DFT results

We ran GGA-PBEsol on the Mn-Ni-Pd-Al compound Mn2NiPdAl4 [Pmmm, no. 47] and found that its first-shell Mn bond distance (max.) is 3.204 Å.

When the lead tin cadmium telluride Pb2SnCdTe4 [R-3m, no. 166] is calculated with r²SCAN, the calculated VBM–CBM gap is 0.33 eV.

When the barium iridium germanide BaIrGe [P4/nmm, no. 129] is calculated with SOGGA (remark: doubtful: it relaxed to a cell whose proportions differ from the given one's by over 8%), the average volume per atom is 26.3 A^3/atom.

When the barium tantalum oxide Ba2Ta3O8 [C2/m, no. 12] is calculated with PET-OMat-S (machine-learned potential) (remark: doubtful: it relaxed to a cell whose proportions differ from the given one's by over 8%), the average volume per atom is 15.9 A^3/atom.

We ran r²SCAN on the vanadium cobalt germanide VCo4Ge6 [I-42m, no. 121] and found that its average volume per atom is 14.3 A^3/atom.

When Zr2Nb2Ge3 [C2/m] (+2.25% biaxial strain in the (001) plane, other dimensions held) is calculated with HSE, the calculated VBM–CBM gap is 0.00 eV.

We ran r²SCAN on the barium scandium oxide Ba2Sc2O5 [C2/m, no. 12] and found that its median photon energy hν for optical transitions is 8.506 eV.

When the Ta-Co-Ru-Pt compound Ta5CoRu5Pt [Imm2, no. 44] is calculated with LDA (remark: doubtful: it includes the strain energy of another functional's geometry), the formation enthalpy is -0.34 eV/atom.

When ferric sulfide (Fe2S3) [P-31c, no. 163] is calculated with PET-OMat-S (machine-learned potential), the relative energy vs. the C2/m polymorph is -99.71 meV per atom.

When the indium gallium aluminum nitride InGa3Al2N6 [C222, no. 21] is calculated with GGA-PBEsol, the average volume per atom is 11.7 A^3/atom.

When the Co-Pt-Cu compound CoPt2Cu [P4/mmm, no. 123] is calculated with PBEsol+SOC, the net magnetization is 0.62 Bohr magnetons per atom.

When the lead palladium oxide Pb2Pd3O5 [Cmmm, no. 65] (at 15 GPa) is calculated with r²SCAN (remark: doubtful), the cell length b is 20.25 Å, the unit-cell parameter c is 3.182 Å and the ⟨d_NN⟩ (Pb site, 8-fold coordination) is 2.583 Å.